DFT results

Crystal & Case & Theory & Remark & Log10 of the reaction probability per collision from the gas (300 °C, if the layer doesn't block it) \\
\hline
the reaction Ru(C2H5)Cp(CO)2* → Ru(C2H4)Cp(CO)2* + H* on Ru(10-15) precovered with 8.9 NH per nm² & 1.69 nm² cell & harmonic transition-state theory on RPBE//rev-vdW-DF2 & may be too fast, as any rise to the separated fragments isn't counted & -26.8 \\
decomposition of CH₃CH(CH₃)OH* to CH₃CH(CH₃)O* + H* over Mo(110) in the presence of coadsorbed cyclopentadienyl (Cp) at 2.3 nm⁻² & simulation cell of 1.75 nm² in the surface plane & harmonic transition-state theory on RPBE//rev-vdW-DF2 & any barrier to entering the layer is left out; may be too fast, as any rise to the separated fragments isn't counted & -10.5 \\
elementary step (CH₃)₃CNH₂* → CH₃C(CH₂)(CH₃)NH₂* + H* on CH₂CHCH₂-covered Rh(111) with 3.0 preadsorbed CH₂CHCH₂ per nm² & simulation cell of 1.01 nm² in the surface plane & harmonic transition-state theory on rev-vdW-DF2 & this method missed its lab check on clean surfaces' barriers; any barrier to entering the layer is left out; may be too fast, as any rise to the separated fragments isn't counted & -5.7 \\
reaction IrCp(CO)2* → IrCp(CO)* + CO* on Ir(111) precovered with 5.0 O per nm² & simulation cell of 1.61 nm² in the surface plane & harmonic transition-state theory on rev-vdW-DF2 & this method missed its lab check on clean surfaces' barriers; may be too fast, as any rise to the separated fragments isn't counted & 0.0 \\
reaction AlH3(N(CH3)3)* → AlH3* + N(CH3)3* on Al-terminated γ-TiAl(110) precovered with 3.7 N(CH3)2 per nm² & simulation cell of 1.37 nm² in the surface plane & harmonic transition-state theory on optB88-vdW//rev-vdW-DF2 & the same calculation in rev-vdW-DF2 missed its lab check on clean surfaces' barriers; the barrier may be far too high, as the path may not begin at the reactant's lowest pose; the layer rearranges into a higher form than its reference, and a lower one may exist; the barrier may be far too high, as the top wasn't joined to the reactant; no saddle, as the path falls straight to the products; may be too fast, as any rise to the separated fragments isn't counted & 0.0 \\
SiCl₄(a) → SiCl₃(a) + Cl(a) on Si-terminated Mo₃Si(110) predosed to a coverage of 14.8 F atoms/nm² & simulation cell of 1.35 nm² in the surface plane & harmonic transition-state theory on r2SCAN+rVV10//rev-vdW-DF2 & the same calculation in rev-vdW-DF2 missed its lab check on clean surfaces' barriers; the layer has a lower arrangement that the search missed; the barrier may be too high, as the path starts above the reactants' lowest state; the surface itself rearranges; the layer rearranges into a higher form than its reference, and a lower one may exist; may include a further rebuilding of the surface; no saddle was found on the path & -18.4 \\